Relaxed structures from a DFT study of the etch step (*Ge)(*Si)(*SiCl)GeCl + Cl(g) → (*Ge)(*SiCl)GeCl2 + *Si• (Cl• breaking the Ge-Si back bond, from the Ge side) on Si0.5Ge0.5(100)-(2×1), with one Cl on each dimer atom

They can include metastable forms and reference structures, such as a clean host or a free molecule. Learned potentials proposed many of the starting structures, and made any amorphous part.

A slab (Cl9Ge28H16Si28, net moment 1 μB), relaxed in r2SCAN+rVV10 with the first 32 atoms held:
81
Lattice="11.0667 0 0 0 11.0667 0 0 0 27.5" pbc="T T F"
H 3.596 0.844 6.008
H 9.13 0.837 6.005
H 4.705 1.918 6.013
H 10.255 1.961 6.027
H 0.814 3.578 6.035
H 6.37 3.603 6.013
H 1.926 4.693 6.019
H 7.489 4.716 6.039
H 9.122 6.337 6.039
H 3.593 6.367 6
H 4.722 7.495 6.027
H 10.248 7.492 6.04
H 0.82 9.111 6.042
H 6.348 9.117 6.04
H 1.931 10.231 6.012
H 7.464 10.232 6.009
Ge 2.767 0 6.954
Ge 8.3 0 6.954
Si 0 2.767 6.954
Ge 5.533 2.767 6.954
Ge 2.767 5.533 6.954
Si 8.3 5.533 6.954
Si 0 8.3 6.954
Si 5.533 8.3 6.954
Si 1.383 1.383 8.337
Ge 6.917 1.383 8.337
Si 4.15 4.15 8.337
Ge 9.683 4.15 8.337
Si 1.383 6.917 8.337
Si 6.917 6.917 8.337
Ge 4.15 9.683 8.337
Ge 9.683 9.683 8.337
Si 2.726 2.803 9.669
Si 0.048 5.514 9.698
Ge 5.536 5.533 9.716
Ge 2.753 8.281 9.735
Si 8.259 8.302 9.683
Si 5.546 11.047 9.711
Ge 0.001 0.044 9.757
Ge 8.331 2.743 9.779
Ge 4.114 1.38 10.989
Ge 9.66 6.896 10.988
Si 1.365 4.125 11.119
Si 6.936 4.164 11.059
Si 1.399 9.702 11.059
Si 9.714 1.4 11.215
Ge 4.164 6.924 11.207
Ge 6.905 9.665 11.159
Ge 5.538 2.775 12.364
Si 8.278 5.54 12.373
Ge 11.053 8.325 12.369
Si 2.765 11.054 12.379
Si 0.032 2.767 12.565
Ge 2.732 5.49 12.587
Si 5.538 8.305 12.632
Ge 8.339 11.061 12.616
Si 1.433 1.3 13.825
Si 6.971 6.845 13.847
Si 4.107 9.77 13.85
Ge 6.832 1.417 13.923
Ge 4.223 4.101 13.929
Ge 9.649 4.228 13.859
Ge 1.29 6.953 13.915
Si 9.773 9.628 13.902
Si 5.011 0.457 15.128
Ge 3.267 2.191 15.109
Ge 7.757 3.326 15.134
Si 6.036 5.097 15.128
Ge 8.808 7.782 15.097
Ge 2.243 8.88 15.086
Si 0.478 10.618 15.087
Si 10.54 6.034 15.153
Cl 11.055 0.069 17.003
Cl 5.544 5.643 17.03
Cl 5.468 11.004 17.043
Cl 2.713 2.697 17.133
Cl 10.988 5.515 17.074
Cl 2.652 8.278 17.148
Cl 8.233 8.319 17.106
Cl 8.272 2.834 17.171
Cl 4.623 8.38 19.1

A slab (Cl9Ge28H16Si28, net moment 1 μB), relaxed in r2SCAN+rVV10 with the first 32 atoms held:
81
Lattice="11.0667 0 0 0 11.0667 0 0 0 27.5" pbc="T T F"
H 3.596 0.844 6.008
H 9.13 0.837 6.005
H 4.705 1.918 6.013
H 10.255 1.961 6.027
H 0.814 3.578 6.035
H 6.37 3.603 6.013
H 1.926 4.693 6.019
H 7.489 4.716 6.039
H 9.122 6.337 6.039
H 3.593 6.367 6
H 4.722 7.495 6.027
H 10.248 7.492 6.04
H 0.82 9.111 6.042
H 6.348 9.117 6.04
H 1.931 10.231 6.012
H 7.464 10.232 6.009
Ge 2.767 0 6.954
Ge 8.3 0 6.954
Si 0 2.767 6.954
Ge 5.533 2.767 6.954
Ge 2.767 5.533 6.954
Si 8.3 5.533 6.954
Si 0 8.3 6.954
Si 5.533 8.3 6.954
Si 1.383 1.383 8.337
Ge 6.917 1.383 8.337
Si 4.15 4.15 8.337
Ge 9.683 4.15 8.337
Si 1.383 6.917 8.337
Si 6.917 6.917 8.337
Ge 4.15 9.683 8.337
Ge 9.683 9.683 8.337
Si 2.725 2.805 9.667
Si 0.047 5.513 9.698
Ge 5.537 5.533 9.718
Ge 2.753 8.28 9.737
Si 8.259 8.301 9.681
Si 5.546 11.047 9.709
Ge 0.001 0.043 9.757
Ge 8.33 2.745 9.781
Ge 4.114 1.383 10.984
Ge 9.66 6.897 10.987
Si 1.367 4.126 11.12
Si 6.937 4.167 11.064
Si 1.4 9.704 11.06
Si 9.716 1.401 11.215
Ge 4.164 6.921 11.211
Ge 6.904 9.662 11.155
Ge 5.537 2.774 12.364
Si 8.283 5.544 12.38
Ge 11.056 8.318 12.367
Si 2.77 11.057 12.374
Si 0.036 2.764 12.565
Ge 2.728 5.49 12.591
Si 5.537 8.309 12.632
Ge 8.335 11.061 12.61
Si 1.436 1.296 13.823
Si 4.101 9.77 13.846
Ge 6.83 1.413 13.92
Ge 4.219 4.095 13.93
Ge 9.654 4.223 13.862
Si 6.963 6.843 13.854
Ge 1.297 6.964 13.923
Si 9.777 9.636 13.891
Si 5.017 0.444 15.13
Ge 3.272 2.18 15.114
Ge 7.762 3.316 15.128
Si 6.039 5.082 15.125
Ge 8.823 7.773 15.08
Ge 2.253 8.878 15.101
Si 0.486 10.608 15.084
Si 10.557 6.022 15.152
Cl 11.059 0.079 16.995
Cl 5.582 5.617 17.038
Cl 5.514 10.982 17.034
Cl 2.719 2.691 17.137
Cl 11.014 5.534 17.08
Cl 2.781 8.392 17.134
Cl 8.403 8.423 17.129
Cl 8.279 2.832 17.167
Cl 6.474 8.27 19.08

A slab (Cl9Ge28H16Si28, net moment 1 μB), relaxed in r2SCAN+rVV10 with the first 32 atoms held:
81
Lattice="11.0667 0 0 0 11.0667 0 0 0 27.5" pbc="T T F"
H 3.596 0.844 6.008
H 9.13 0.837 6.005
H 4.705 1.918 6.013
H 10.255 1.961 6.027
H 0.814 3.578 6.035
H 6.37 3.603 6.013
H 1.926 4.693 6.019
H 7.489 4.716 6.039
H 9.122 6.337 6.039
H 3.593 6.367 6
H 4.722 7.495 6.027
H 10.248 7.492 6.04
H 0.82 9.111 6.042
H 6.348 9.117 6.04
H 1.931 10.231 6.012
H 7.464 10.232 6.009
Ge 2.767 0 6.954
Ge 8.3 0 6.954
Si 0 2.767 6.954
Ge 5.533 2.767 6.954
Ge 2.767 5.533 6.954
Si 8.3 5.533 6.954
Si 0 8.3 6.954
Si 5.533 8.3 6.954
Si 1.383 1.383 8.337
Ge 6.917 1.383 8.337
Si 4.15 4.15 8.337
Ge 9.683 4.15 8.337
Si 1.383 6.917 8.337
Si 6.917 6.917 8.337
Ge 4.15 9.683 8.337
Ge 9.683 9.683 8.337
Si 2.72 2.815 9.669
Si 0.044 5.521 9.701
Ge 5.526 5.538 9.711
Ge 2.751 8.279 9.739
Si 8.269 8.296 9.68
Si 5.549 11.046 9.71
Ge 0.007 0.033 9.757
Ge 8.332 2.738 9.78
Ge 4.109 1.381 10.975
Si 6.924 4.163 11.04
Ge 9.664 6.901 11.005
Si 1.368 4.15 11.129
Si 1.394 9.687 11.072
Ge 6.918 9.661 11.147
Si 9.72 1.387 11.212
Ge 4.167 6.932 11.216
Ge 5.527 2.778 12.348
Si 8.255 5.535 12.356
Ge 11.056 8.318 12.411
Si 2.775 11.037 12.372
Si 0.037 2.766 12.544
Ge 2.735 5.518 12.623
Si 5.556 8.309 12.628
Ge 8.347 11.044 12.621
Si 1.466 1.317 13.79
Ge 9.618 4.2 13.81
Si 4.148 9.79 13.804
Ge 6.822 1.409 13.889
Ge 4.226 4.103 13.932
Si 6.976 6.843 13.853
Si 9.77 9.613 13.946
Ge 1.264 6.954 13.985
Si 5.023 0.452 15.12
Ge 3.289 2.184 15.105
Ge 7.744 3.306 15.111
Si 6.047 5.082 15.119
Ge 8.808 7.74 15.144
Si 0.414 10.762 15.106
Si 10.514 5.934 15.159
Ge 1.779 8.744 15.615
Cl 3.718 8.425 16.578
Cl 10.772 0.567 16.815
Cl 10.999 5.054 16.941
Cl 5.613 0.102 17.044
Cl 5.591 5.501 17.068
Cl 8.046 8.287 17.091
Cl 2.764 2.632 17.153
Cl 8.156 2.871 17.185
Cl 0.513 8.29 17.357

A slab (Cl9Ge28H16Si28, net moment 1 μB), relaxed in r2SCAN+rVV10 with the first 32 atoms held:
81
Lattice="11.0667 0 0 0 11.0667 0 0 0 27.5" pbc="T T F"
H 3.596 0.844 6.008
H 9.13 0.837 6.006
H 4.704 1.918 6.013
H 10.255 1.961 6.027
H 0.814 3.578 6.035
H 6.37 3.603 6.013
H 1.926 4.693 6.019
H 7.489 4.716 6.039
H 9.122 6.337 6.039
H 3.593 6.368 6
H 4.722 7.494 6.027
H 10.248 7.492 6.04
H 0.82 9.111 6.042
H 6.348 9.117 6.04
H 1.931 10.231 6.012
H 7.464 10.232 6.009
Ge 2.767 0 6.954
Ge 8.3 0 6.954
Si 0 2.767 6.954
Ge 5.533 2.767 6.954
Ge 2.767 5.533 6.954
Si 8.3 5.533 6.954
Si 0 8.3 6.954
Si 5.533 8.3 6.954
Si 1.383 1.383 8.337
Ge 6.917 1.383 8.337
Si 4.15 4.15 8.337
Ge 9.683 4.15 8.337
Si 1.383 6.917 8.337
Si 6.917 6.917 8.337
Ge 4.15 9.683 8.337
Ge 9.683 9.683 8.337
Si 2.72 2.816 9.669
Si 0.044 5.521 9.701
Ge 5.526 5.538 9.711
Ge 2.751 8.279 9.739
Si 8.27 8.295 9.679
Si 5.548 11.046 9.708
Ge 0.007 0.032 9.757
Ge 8.333 2.737 9.779
Ge 4.108 1.38 10.974
Si 6.924 4.163 11.037
Ge 9.667 6.902 11.006
Si 1.367 4.15 11.13
Si 1.394 9.687 11.072
Ge 6.918 9.662 11.144
Si 9.721 1.386 11.212
Ge 4.166 6.931 11.216
Ge 5.526 2.777 12.345
Si 8.256 5.533 12.352
Ge 11.059 8.319 12.414
Si 2.777 11.037 12.371
Si 0.037 2.765 12.545
Ge 2.732 5.519 12.626
Si 5.556 8.31 12.624
Ge 8.345 11.044 12.619
Si 1.465 1.313 13.79
Ge 9.616 4.198 13.808
Si 6.974 6.841 13.845
Si 4.147 9.786 13.804
Ge 6.821 1.409 13.887
Ge 4.223 4.099 13.929
Si 9.765 9.612 13.943
Ge 1.264 6.957 13.994
Si 5.024 0.448 15.118
Ge 3.288 2.179 15.104
Ge 7.739 3.31 15.11
Si 6.041 5.084 15.112
Ge 8.802 7.737 15.139
Si 0.403 10.765 15.107
Si 10.51 5.932 15.157
Ge 1.757 8.747 15.639
Cl 3.676 8.46 16.641
Cl 10.747 0.583 16.804
Cl 11 5.049 16.937
Cl 5.625 0.107 17.04
Cl 5.576 5.512 17.057
Cl 8.023 8.287 17.079
Cl 2.764 2.626 17.152
Cl 8.145 2.888 17.188
Cl 0.46 8.294 17.357

A slab (Cl9Ge28H16Si28, net moment 1 μB), relaxed in r2SCAN+rVV10 with the first 32 atoms held:
81
Lattice="11.0667 0 0 0 11.0667 0 0 0 27.5" pbc="T T F"
H 3.596 0.844 6.008
H 9.13 0.837 6.005
H 4.705 1.918 6.013
H 10.255 1.961 6.027
H 0.814 3.578 6.035
H 6.37 3.603 6.013
H 1.926 4.693 6.019
H 7.489 4.716 6.039
H 9.122 6.337 6.039
H 3.593 6.367 6
H 4.722 7.495 6.027
H 10.248 7.492 6.04
H 0.82 9.111 6.042
H 6.348 9.117 6.04
H 1.931 10.231 6.012
H 7.464 10.232 6.009
Ge 2.767 0 6.954
Ge 8.3 0 6.954
Si 0 2.767 6.954
Ge 5.533 2.767 6.954
Ge 2.767 5.533 6.954
Si 8.3 5.533 6.954
Si 0 8.3 6.954
Si 5.533 8.3 6.954
Si 1.383 1.383 8.337
Ge 6.917 1.383 8.337
Si 4.15 4.15 8.337
Ge 9.683 4.15 8.337
Si 1.383 6.917 8.337
Si 6.917 6.917 8.337
Ge 4.15 9.683 8.337
Ge 9.683 9.683 8.337
Si 2.72 2.815 9.669
Si 0.044 5.522 9.701
Ge 5.527 5.537 9.712
Ge 2.752 8.279 9.739
Si 8.269 8.296 9.68
Si 5.549 11.046 9.71
Ge 0.006 0.034 9.757
Ge 8.332 2.738 9.78
Ge 4.108 1.38 10.976
Si 6.924 4.163 11.041
Ge 9.664 6.901 11.005
Si 1.369 4.15 11.128
Si 1.393 9.687 11.072
Ge 6.918 9.661 11.149
Si 9.72 1.387 11.212
Ge 4.167 6.932 11.216
Ge 5.527 2.778 12.348
Si 8.255 5.535 12.357
Ge 11.057 8.317 12.41
Si 2.773 11.038 12.372
Si 0.036 2.767 12.543
Ge 2.736 5.517 12.622
Si 5.554 8.309 12.631
Ge 8.348 11.043 12.621
Si 1.466 1.32 13.789
Ge 9.619 4.201 13.81
Si 4.142 9.788 13.807
Ge 6.822 1.407 13.889
Ge 4.228 4.104 13.932
Si 6.977 6.844 13.854
Si 9.773 9.613 13.946
Ge 1.266 6.953 13.983
Si 5.021 0.451 15.12
Ge 3.289 2.185 15.104
Ge 7.745 3.305 15.111
Si 6.049 5.082 15.12
Ge 8.81 7.74 15.144
Si 0.419 10.762 15.105
Si 10.516 5.935 15.159
Ge 1.794 8.746 15.604
Cl 3.728 8.411 16.574
Cl 10.778 0.563 16.816
Cl 10.999 5.055 16.942
Cl 5.607 0.101 17.045
Cl 5.597 5.496 17.071
Cl 8.051 8.288 17.093
Cl 2.764 2.634 17.152
Cl 8.158 2.867 17.184
Cl 0.523 8.292 17.346
